At the HSE06 level, YNbO4 (yttrium niobate) (P2/c, no. 13) (remark: doubtful: it includes the strain energy of another functional's geometry) shows a ΔH_f of -3.4 eV per atom. According to rVV10, S3Se5 (P1, no. 1) has a ΔH_f of 0.0 eV per atom. At the HSE06 level, Al2CuPt (I4/mmm, no. 139) (remark: doubtful: it includes the strain energy of another functional's geometry) shows a ΔH_f of -0.8 eV per atom. At the r2SCAN+D3(BJ) level, ordered CuScS0.5Te1.5 (C2, no. 5) shows a ΔH_f of -1.0 eV per atom. According to HSE06, Hf2Si3C5 (Imm2) (remark: doubtful: it includes the strain energy of another functional's geometry) has a ΔH_f of -0.2 eV per atom. At the PBEsol level, CaLaAuGa (F-43m) shows a ΔH_f of -0.6 eV per atom. At the SOGGA level, Ag3NbSe2Te2 (Cmm2, no. 35) (remark: doubtful: it includes the strain energy of another functional's geometry) shows a ΔH_f of -0.2 eV per atom. At the PBEsol level, hexagonal CoNiP (P-62m, no. 189) shows a ΔH_f of -0.6 eV per atom. According to HSE06, ordered ScSe0.5Te0.5 (R-3m, no. 166) has a ΔH_f of -1.5 eV per atom. At the PBEsol level, Br4HfI2Rb2 (C2/m, no. 12) shows a ΔH_f of -1.7 eV per atom. According to PBEsol, ordered Sn0.1Si0.4Ge0.5 (Imm2, no. 44) has a ΔH_f of 0.0 eV per atom. At the HSE06 level, WSO2 (Cmmm) shows a ΔH_f of -1.1 eV per atom. According to HSE06+D3(BJ), Hf2SSe5Zr (Cm, no. 8) has a ΔH_f of -1.6 eV per atom. According to PBEsol, Ba3BeN2O (P4/mmm) has a ΔH_f of -1.3 eV per atom. At the RPA@r2SCAN level, BiInSe2 (R3m, no. 160) shows a ΔH_f of -0.4 eV per atom. According to LDA, InRbS4Y2 (P-6m2, no. 187) has a ΔH_f of -1.8 eV per atom. At the r2SCAN level, HgMg3Te3Se (R3m) shows a ΔH_f of -0.9 eV per atom. At the PET-OMat-S (machine-learned potential) level, Sr2ZnBi2 (Cmc21) shows a ΔH_f of -0.7 eV per atom. At the LAK level, O7Si2SnZr (C2, no. 5) (remark: doubtful: it includes the strain energy of another functional's geometry) shows a ΔH_f of -2.9 eV per atom. At the HSE06 level, CNb2O3Zr2 (Cmmm, no. 65) (remark: doubtful: it includes the strain energy of another functional's geometry) shows a ΔH_f of -1.7 eV per atom. According to HSE06, ordered Sn0.1Si0.9 (Imm2, no. 44) (remark: doubtful: it includes the strain energy of another functional's geometry) has a ΔH_f of 0.1 eV per atom. At the LDA level, As2Ga3In3P4 (P3m1, no. 156) (remark: doubtful: it includes the strain energy of another functional's geometry) shows a ΔH_f of -0.2 eV per atom. According to PET-MAD-S 1.6+D3(BJ) (machine-learned potential), S5SnTeZr2 (P1, no. 1) has a ΔH_f of -1.3 eV per atom. At the PET-MAD-S 1.6 (machine-learned potential) level, ordered Sr0.5Ca1.5Ag3Ga (R3m, no. 160) shows a ΔH_f of -0.3 eV per atom. At the PBEsol level, Zr6C3N2 (C2/m) shows a ΔH_f of -1.3 eV per atom. At the vdW-DF2 level, Ba2NH (barium nitride hydride) (P-3m1, no. 164) shows a ΔH_f of -0.9 eV per atom. At the PBEsol level, Ru3Mo3Al2 (R32) shows a ΔH_f of -0.2 eV per atom. According to PBEsol, Bi4P2Se3S (Cm) has a ΔH_f of -0.2 eV per atom. At the MACE-MPA-0 (machine-learned potential) level, κ-Co3AlC (Pm-3m) shows a ΔH_f of -0.2 eV per atom. According to RPA@r2SCAN, CdGeN2 (cadmium germanium nitride) (R-3m, no. 166) has a ΔH_f of 0.7 eV per atom. At the PET-OMAD-S (machine-learned potential) level, TaW4 (I4/mmm, no. 139) shows a ΔH_f of -0.1 eV per atom. At the HSE06 level, IrNiSi4 (R-3m, no. 166) (remark: doubtful: it includes the strain energy of another functional's geometry) shows a ΔH_f of -0.5 eV per atom.